Simulation summary

## adsorbed B atom on NiAl(100) with Al termination, B at 1.5 at./nm², strongest binding site
rev-vdW-DF2 results
vibrational frequency of B in the fixed host (lowest of three modes): 370 cm⁻¹
vibrational frequency of B in the fixed host (middle of three modes): 579 cm⁻¹
vibrational frequency of B in the fixed host (highest of three modes): 583 cm⁻¹

## additional B atom in a-Ti60Ni40, in one cell, at the highest saddle of the easiest endless path, with nearby atoms Ni 1.88, Ni 1.93, Ti 2.17, Ti 2.23, Ti 2.25, Ti 2.41 Å away
r2SCAN results
remark: a learned potential made the glass; no mode is imaginary here, as the unstable one also moves the host
vibrational frequency of B in the fixed host (lowest of three modes): 386 cm⁻¹
vibrational frequency of B in the fixed host (middle of three modes): 497 cm⁻¹
vibrational frequency of B in the fixed host (highest of three modes): 701 cm⁻¹